| Formula | Symmetry | System | Functional | Remark | Result |
|---|---|---|---|---|---|
| CaYTeSe(112̄0) | R3m | 4.2 Å thick film | r²SCAN | - | DOS near EF (about ±0.2 eV) 0.912 states/eV per atom |
| HfTi4MoN6 | C2/m | (110) surface, 8.6 Å film | HSE06 | - | DOS near EF (about ±0.2 eV) 0.309 states/eV per atom |
| Sc₄InC₂S(112̄0) | P6̄m2 | 5.0 Å thick film | LDA | - | DOS near EF (about ±0.2 eV) 0.487 states/eV per atom |
| Ag₇Cu(110) | P4/mmm | 10.1 Å thick film | PBEsol | - | DOS near EF (about ±0.2 eV) 0.264 states/eV per atom |
| Zr3In | - | (0001) film, about 10 Å thick | LDA | - | DOS near EF (about ±0.2 eV) 1.562 states/eV per atom |
| BaCu₂In(112̄0) | R3̄m | 4.5 Å thick film | r²SCAN | - | DOS near EF (about ±0.2 eV) 0.873 states/eV per atom |
| Ta2Ni3 | P4/nmm | (100) surface, 7.8 Å film | r²SCAN | - | DOS near EF (about ±0.2 eV) 0.896 states/eV per atom |
| tellurium | Pm3̄m | - | LDA | - | DOS near EF (about ±0.2 eV) 0.561 states/eV per atom; mean Fermi speed 15.68 10⁵ m/s |
| YFe₄Si₂(100) | P4₂/mnm | 7.0 Å thick film | r²SCAN | - | DOS near EF (about ±0.2 eV) 0.514 states/eV per atom; spin polarization around the Fermi energy -22.03 %; maximum atom-resolved spin moment 2.932 μB |
| PdAu | - | thin (100)-oriented layer, film thickness ca. 9 Å, {0001} surface in the underlying hexagonal setting, Cu substitution at the outermost Au positions | PBEsol | - | DOS near EF (about ±0.2 eV) 0.745 states/eV per atom |
| TiGe | Cmcm | (001) surface, 9.2 Å film | r²SCAN | - | DOS near EF (about ±0.2 eV) 0.382 states/eV per atom |
| YPd₂Sn₂(100) | P4/nmm | 4.4 Å thick film | r2SCAN+SOC | - | DOS near EF (about ±0.2 eV) 0.538 states/eV per atom |
| PtIn₂(311) | Fm3̄m | 3.8 Å thick film | HSE12 | - | DOS near EF (about ±0.2 eV) 0.661 states/eV per atom |
| BaIrPtGa2 | P4/nmm | - | optB88-vdW | - | DOS near EF (about ±0.2 eV) 0.447 states/eV per atom |
| SrCuGe(112̄0) | P6̄m2 | 12.5 Å thick film | r2SCAN+D3(BJ)+SOC | doubtful | DOS near EF (about ±0.2 eV) 0.496 states/eV per atom |
| Ir₄Pt₅ | I4/mmm | - | HSE12s | - | DOS near EF (about ±0.2 eV) 1.114 states/eV per atom |
| MgGa₂ | I4/mmm | - | r2SCAN+SOC | - | DOS near EF (about ±0.2 eV) 0.359 states/eV per atom; mean Fermi speed 11.99 10⁵ m/s |
| Ti₄SbN₂S | P6̄m2 | - | PBEsol | - | DOS near EF (about ±0.2 eV) 0.533 states/eV per atom; modulus of rigidity (Hill average) 87.93 GPa; Young's modulus (Voigt–Reuss–Hill average) 226.0 GPa; C11 265.0 GPa; C12 124.9 GPa; C13 128.3 GPa |
| Ti₃SnC(100) | P4/mbm | 5.9 Å thick film | r²SCAN | - | DOS near EF (about ±0.2 eV) 1.185 states/eV per atom |
| La₆ZnBi₂(101̄0) | P6̄2m | 15.0 Å thick film | r2SCAN+D3(BJ) | - | DOS near EF (about ±0.2 eV) 1.463 states/eV per atom |
| VW | - | thin (100)-oriented layer, around 8 angstroms thick, outermost vanadium swapped out for titanium | PBEsol | - | DOS near EF (about ±0.2 eV) 1.234 states/eV per atom |
| TiNbMo | P3m1 | (11-20) surface, 6.7 Å film | HSE03+SOC | - | DOS near EF (about ±0.2 eV) 1.073 states/eV per atom |
| rock-salt indium monoarsenide | - | - | PBEsol+D3(BJ) | - | DOS near EF (about ±0.2 eV) 0.575 states/eV per atom; mean Fermi speed 8.473 10⁵ m/s |
| Ti₄Ru₅Sn(101) | P4/mmm | 9.0 Å thick film | vdW-DF-cx | - | DOS near EF (about ±0.2 eV) 0.479 states/eV per atom |
| La₂SnO(001) | P4/nmm | 9.2 Å thick film | r²SCAN | - | DOS near EF (about ±0.2 eV) 0.231 states/eV per atom |
| TiRh4Al5 | P4/mmm | (110) surface, 8.3 Å film | HSE06 | - | DOS near EF (about ±0.2 eV) 0.337 states/eV per atom |
| Ba₂Y₂Bi₂S(100) | I4/mmm | 5.2 Å thick film | HSE06 | - | DOS near EF (about ±0.2 eV) 0.964 states/eV per atom |
| Pd₂Au₂Ag₃ | C2/m | - | SCAN+rVV10 | - | DOS near EF (about ±0.2 eV) 0.299 states/eV per atom |
| Co₂AsTe₂ | P6₃/mmc | - | rVV10 | - | DOS near EF (about ±0.2 eV) 0.560 states/eV per atom; modulus of rigidity (Hill average) 28.69 GPa; Young's modulus (Voigt–Reuss–Hill average) 74.34 GPa; C11 131.4 GPa; C12 61.05 GPa; C13 38.48 GPa |
| TiCu₂Al₄(112̄0) | R3m | 4.2 Å thick film | PBEsol | - | DOS near EF (about ±0.2 eV) 0.696 states/eV per atom |
| MgYZn | P-62m | (10-10) surface, 12.9 Å film | r²SCAN | - | DOS near EF (about ±0.2 eV) 0.874 states/eV per atom |
| Mn₃Ga₂Al₂ | - | thin (100)-oriented layer, about 8 Å thick, orientation given in the ordered crystal's axes, with tin in place of the outermost aluminum | r²SCAN | - | DOS near EF (about ±0.2 eV) 0.479 states/eV per atom; spin polarization around the Fermi energy -41.60 %; maximum atom-resolved spin moment 3.509 μB |